Simulation summary

Be3TiN3 in P63/mmc, no. 194 (spin-orbit: if heavy) was studied in r²SCAN with the coupling to phonons, where its Sommerfeld constant from r2SCAN with any spin-orbit coupling correction included equals 4.47 mJ/(mol K²).

Hf3SnN in Cmcm, no. 63 was studied in r2SCAN meta-GGA, where its bulk modulus B equals 155 GPa.

Within r²SCAN+rVV10, for the best-conducting or the mean polarisation, CaHf3S6 in I41/amd, no. 141 (remark: above a zero of ε1 at 1.50 eV that is too damped to count) is found to have a first plasmon energy Ep (best-conducting or mean polarisation) of 19.63 eV.

WNiB in Pnma, no. 62 was studied in r²SCAN, with independent particles, where its film extinction coefficient at 193 nm equals 2.54, its n (film, λ = 193 nm) equals 2.09 and its absorber thickness for OD = 3 at λ = 193 nm equals 41 nm.

Within r²SCAN's bands fitted to HSE06's (with spin-orbit coupling), cubic Sc2O3 (temperature: 900, bands: hse06, carriers: electrons, doping: 19) is found to have an electronic band gap used (HSE06 hybrid functional, spin-orbit effects included) of 5.70 eV.

The (111) face of NiCuAl2 in Fm-3m, no. 225 (nonmagnetic calculation) was studied in r2SCAN meta-GGA, where its work function equals 4.2 eV.

Within r²SCAN with the gap of G0W0@r²SCAN, with independent particles, BaB4O7 in Pmn21 (gap: G0W0) is found to have a largest principal static electronic refractive index n(0) of 1.69 and a WDD single-effective-oscillator energy Eo of 17.0 eV.

Within r²SCAN+D4, Pt3Se4 in R-3m, no. 166 is found to have a crystal density of 10.63 g/cc, an energy above the convex hull of competing phases of 26 meV atom⁻¹ and an electronic DOS g(EF) of 0.31 per eV per atom.

Within r2SCAN meta-GGA, SrB2O4 in Pbcn, no. 60 is found to have a shear modulus of 39 GPa and a Young modulus of 100 GPa.

La4ON2 in R-3m, no. 166 was studied in vdW-DF3-opt2, where its volume per atom equals 21 A^3/atom.

Within r2SCAN meta-GGA, Hf2Co3InSn in R3m, no. 160 is found to have a crystal density of 10.92 g/cc, an energy above the convex hull of competing phases of 48 meV atom⁻¹, a cohesive energy of 4.97 eV/atom and an electronic DOS g(EF) of 0.32 per eV per atom.

Within AMSET without the carriers' screening of phonons (r²SCAN's bands fitted to HSE06's, with spin-orbit coupling), half-Heusler LuNiBi in F-43m, no. 216 (temperature: 300, bands: hse06, carriers: holes, doping: 19) is found to have an AMSET hole drift mobility at T = 300 K of 833 cm²/(V s), an AMSET-calculated p-type mobility at 300 K along the axis with the second-highest mobility of 833 cm²/(V s), a relative contribution of polar optical phonons to hole scattering in the pure crystal at 300 K of 91 %, a polar optical phonon scattering rate of holes in the pure crystal at 300 K of 6.3 per ps, a μp from AMSET at 300 K and 10¹⁹ holes/cm³ of 489 cm²/(V s) and a p-type conductivity at p = 10¹⁹ cm⁻³ and 300 K (AMSET) of 942 S/cm.